DFT results

We ran r2SCAN+rVV10 on the iron interstitial in zincblende indium phosphide and found that its distance from the Fe atom to its nearest neighbour, P (charge +2) is 2.45 Å and its distance from the Fe atom to its nearest neighbour, P (charge +1) is 2.42 Å.